compound & symmetry & functional & cell volume per atom [A^3/atom] \\
\hline
Ag4Au4Sn & Imm2 & HSE & 18.2 \\